First-principles data

EuBiVO5 (space group P-1)
functional: r2SCAN
nearest-neighbour bond length d(V–O): 1.70 Å
nearest-neighbour bond length d(Bi–O): 2.12 Å
nearest-neighbour bond length d(Eu–O): 2.46 Å

C15H14CuIN6O2 (space group P-1)
functional: r2SCAN+rVV10
nearest-neighbour bond length d(C–H): 1.08 Å
NN N–N separation: 1.31 Å
nearest-neighbour bond length d(O–N): 1.35 Å
nearest-neighbour bond length d(C–N): 1.36 Å
nearest-neighbour bond length d(Cu–N): 2.00 Å
nearest-neighbour bond length d(Cu–I): 2.63 Å

monoclinic Sr2In2Ga (space group C2/m)
functional: r2SCAN
nearest-neighbour bond length d(In–Ga): 2.83 Å
nearest-neighbour bond length d(Sr–In): 3.39 Å

monoclinic Sr2ScRuO6 (space group C2/m)
functional: r2SCAN
nearest-neighbour bond length d(Ru–O): 1.94 Å
nearest-neighbour bond length d(Sc–O): 2.07 Å
nearest-neighbour bond length d(Sr–O): 2.55 Å

trigonal BaSrPtAu (space group P3m1)
functional: r2SCAN
nearest-neighbour bond length d(Pt–Au): 2.72 Å
nearest-neighbour bond length d(Sr–Pt): 3.19 Å
nearest-neighbour bond length d(Ba–Pt): 3.21 Å

trigonal Pt2SnSe3 (space group P-3m1)
functional: r2SCAN
nearest-neighbour bond length d(Pt–Se): 2.49 Å
nearest-neighbour bond length d(Pt–Sn): 2.79 Å

hexagonal Hf3IrAl3Ge2 (space group P-62m)
functional: r2SCAN
nearest-neighbour bond length d(Ir–Al): 2.55 Å
nearest-neighbour bond length d(Al–Ge): 2.60 Å
nearest-neighbour bond length d(Hf–Ir): 2.75 Å

MgRh2Cu (space group C2/m)
functional: r2SCAN
nearest-neighbour bond length d(Rh–Cu): 2.61 Å
nearest-neighbour bond length d(Mg–Rh): 2.66 Å